Computed values

With r2SCAN ΔSCF on r2SCAN+rVV10 geometries, we obtain for a surface O atom (bonded to 3 Hf, and to Co of the adsorbate; 1.2 Å below the adsorbate-free surface's top heavy atom) beside the adsorbed product of the step Co(CO)3(NO) → Co(CO)2(NO)* + CO on hydroxylated monoclinic HfO2(-111), with 2.3 terminal OH and 2.3 bridging OH per nm² (coverage 0.76 per nm²) (remark: its lab check passed, but had no case like this; the product may have lower forms; less sure, as electrons probably drifted into a level that the hole pulls down) an O 1s core ionization energy (relative to the vacuum level of the surface with no adsorbate, calibrated using one experimental peak) of 535.66 eV, a ΔBE(O 1s) vs. the substrate peak of 0.45 eV and a ΔBE_final(O 1s) vs. substrate peak of -0.06 eV.

With HSE06 ΔSCF on r2SCAN+rVV10 geometries, we obtain for a surface O atom (bonded to H and Si, and to Al of the adsorbate; 0.1 Å above the adsorbate-free surface's top heavy atom) beside intact adsorbed Al(NEt2)3 on OH-terminated α-cristobalite SiO2(101) bearing 4.9 single Si–OH groups per square nanometer (coverage 0.61 per nm²) (remark: its lab check passed, but had no case like this; at best metastable, as a reacted form is lower) an O 1s core ionization energy (relative to the vacuum level of the surface with no adsorbate, calibrated using one experimental peak) of 539.56 eV and a ΔBE(O 1s) vs. the substrate peak of 1.61 eV.